formula, case, method, remark, "EB(O 1s) (adsorbate-free surface E_vac = 0, calibrated to one experimental line) [eV]", ΔBE(O 1s) vs. the substrate peak [eV], initial-state O 1s chemical shift referenced to the substrate signal [eV], "O 1s XPS shift due to final-state effects, measured from the substrate's own peak [eV]"
α-cristobalite SiO₂(101) surface with 4.9 single silanol groups per nm², "surface O atom (bonded to Si; accepting an H bond from N, accepting an H bond from O; 0.5 Å below the adsorbate-free surface's top heavy atom) beside reacted Hf(NEtMe)4 (turned into C12H34HfN4 (with H2 from the slab, on O)), areal coverage of 0.61 per square nanometer", r2SCAN ΔSCF on r2SCAN+rVV10 geometries, "its lab check passed, but had no case like this; other products may be lower", 535.17, -2.80, -2.11, -0.69